In3Ga3NP4As (P1), +1.5% biaxial strain in the (010) plane, other dimensions held by HSE06 => calculated smallest direct gap 0.859 eV, energy relative to the unstrained cell 5.804 meV/atom, mean in-plane stress, positive in tension 2.805 GPa
Co₄CrGa₃ (#123), at 16 GPa by PBEsol => calculated band gap 0.00 eV
C₂₆H₂₈N₄O₂ (#14), at 1 GPa by HSE06+D3(BJ) => calculated smallest direct gap 2.792 eV
Ag₃Al₃Ba₂SrY₃ (#44) by SevenNet-0 (machine-learned potential) (remark: without LO-TO splitting) => highest zone-center phonon frequency 161 cm-1
ScVFe2C (P4/mmm) by PBEsol => lattice constant a 3.823 Å, lattice constant c 3.944 Å, mean distance from the V site to its 2 nearest neighbours 1.972 Å
ClHOSr (#186), +1.5% biaxial strain in the (11-20) plane by sX-LDA => calculated smallest direct gap 5.899 eV
B₂NSb, sheet, +0.75% biaxial strain in its plane by r2SCAN => ionization energy 4.72 eV
AlCo₅IrMo (#38), -1.5% biaxial strain in the (100) plane by rSCAN (remark: doubtful: the average over energy may be far from the value at the Fermi level itself, and can even change the other way) => density of states within about 0.2 eV of the Fermi level 1.094 states/eV per atom